Computed values

According to r2SCAN+rVV10 on rev-vdW-DF2 geometries, an ordered monolayer of the silanetriol C11H27NO3Si (O-H* + R-Si(OH)3 → O-Si(OH)2R* + H2O, R = 11-aminoundecyl) on 4H-SiC(0001), with one OH on each top Si atom (4.88 molecules per nm², 2 per cell) (remark: this kind of calculation missed its lab check; on the hexagonally stacked one of this polytype's two terraces; such changes were mostly too negative; the silanes aren't cross-linked; the uncoated slab has two close forms, which differ in work function) has a coating-induced work function change Δφ from the vacuum level shift under flat-band conditions of 0.44 eV.

According to BEEF-vdW on rev-vdW-DF2 geometries, an ordered monolayer of the carboxylic acid C9H18O2 (R-COOH → RCOO* + H*, R = octyl, H* on a surface anion) on uncoated wurtzite-phase ZnO (10-10) (2.98 molecules per nm², 1 per cell) (remark: this kind of calculation missed its lab check; such changes were mostly too negative) has a coating-induced work function change Δφ from the vacuum level shift under flat-band conditions of -0.69 eV.